AsP in Pnma, (100)-oriented surface
functional: r²SCAN+D4
VBM depth below vacuum: 4.7 eV

Li$_{4}$C$_{4}$Bi in R$\bar{3}$m
functional: r²SCAN
E$_{f}$: -0.2 eV per atom